According to transition-state theory on rev-vdW-DF2//r2SCAN+rVV10, the reaction C4H9S* + H2 → BuSH + H* at a full inhibitor layer of butanethiol (bound by BuSH + OH* → C4H9S* + H2O; 3.0 per nm²) on hydroxylated m-ZrO₂(1̄11) surface (4.5 bridging OH/nm²) (1.33 nm² cell, gas at 10 Pa) (remark: r2SCAN+rVV10 missed its lab check on layers' densities and losses; a higher saddle may lie on the way; the loss may only thin the layer; the reference surface relaxed to a lower form; the surface rearranged as it relaxed) has a log10 of the net rate per site in s⁻¹, ignoring competing reactions (150 °C) of -13.5, a log10 of the net rate per site in s⁻¹, ignoring competing reactions (250 °C) of -9.4, a log10 of the net rate per site in s⁻¹, ignoring competing reactions (350 °C) of -6.6 and a log10 of the net rate per site in s⁻¹, ignoring competing reactions (450 °C) of -4.6.
At the transition-state theory on rev-vdW-DF2//r2SCAN+rVV10 level, the reaction MoCp2H2 → MoH2(C5H5)* + C5H5* (MoCp2H2 = bis(cyclopentadienyl)dihydridomolybdenum) at a full inhibitor layer of acetylacetone (enol) (bound by Hacac → C5H7O2* + ½ H2; 3.4 per nm²) on clean TiN(100) (1.78 nm² cell, gas at 10 Pa) (remark: not checked against measurements; a structure isn't fully relaxed; from a constrained structure, not a true saddle; the final products' energy is unknown; with estimated vibrations) shows a log10 of the net rate per site in s⁻¹, ignoring competing reactions (150 °C) of -59.1, a log10 of the net rate per site in s⁻¹, ignoring competing reactions (250 °C) of -48.0 and a log10 of the net rate per site in s⁻¹, ignoring competing reactions (350 °C) of -40.4.
At the transition-state theory on ωB97M-V//r2SCAN+rVV10 level, the reaction Ru(chd)(CO)3 → Ru(chd)(CO)2* + CO (Ru(chd)(CO)3 = tricarbonyl(1,3-cyclohexadiene)ruthenium) at a full inhibitor layer of acetic acid (bound by AcOH + OH* → C2H3O2* + H2O; 3.4 per nm²) on amorphous SiO2 with 4.1 OH per nm² (1.45 nm² cell, gas at 10 Pa) (remark: not checked against measurements; one patch of a glass that a learned potential made; the slab has a lower form; with estimated vibrations) shows a log10 of the net rate per site in s⁻¹, ignoring competing reactions (150 °C) of -9.1, a log10 of the net rate per site in s⁻¹, ignoring competing reactions (250 °C) of -7.4 and a log10 of the net rate per site in s⁻¹, ignoring competing reactions (350 °C) of -6.2.
At the transition-state theory on rev-vdW-DF2//r2SCAN+rVV10 level, the reaction [C6H6N]* + Hf(NMe2)4 → NMe2* + [C6H6N]Hf(NMe2)3 (Hf(NMe2)4 = tetrakis(dimethylamido)hafnium) at a full inhibitor layer of aniline (bound by aniline + OH* → C6H6N* + H2O; 3.6 per nm²), less one molecule per cell, on (0001) surface of wurtzite CoO bearing 5.7 bridging OH groups per square nanometre, representing cobalt native oxide (1.40 nm² cell, gas at 10 Pa) (remark: not checked against measurements; a higher saddle may lie on the way; from a constrained structure, not a true saddle; in the adsorbed product the ligand only bridges to the surface; the products lie above the transition state; the top may be a constrained point on the way into the layer; this method nearly closes the oxide's gap; with estimated vibrations) shows a log10 of the net rate per site in s⁻¹, ignoring competing reactions (150 °C) of -1.1, a log10 of the net rate per site in s⁻¹, ignoring competing reactions (250 °C) of -1.9 and a log10 of the net rate per site in s⁻¹, ignoring competing reactions (350 °C) of -2.4.